* ZrTi3V2C6 (space group C2/m): HSE06 hybrid DFT computed electronic band gap 0.00 eV
* Na3LaCl6(11-20) surface (space group R-3), 10.5 Å film: HSE06 hybrid DFT computed electronic band gap 5.72 eV